DFT results

Within HSE06, the complex formed by a sulfur substitutional and a fluorine interstitial defect in diamond cubic Si (space group Fd-3m) (lowest-energy structure taken separately for each charge) is found to have a relaxation volume (charge 0) of 9.5 Å³, a slope of the formation energy with tensile biaxial strain in the (001) plane (charge 0) of -73 meV/%, a slope of the formation energy with tensile strain under uniaxial stress along [110] (charge 0, minimum over orientations) of -96 meV/% and a slope of the formation energy with tensile strain under uniaxial stress along [110] (charge 0, maximum over orientations) of 27 meV/%.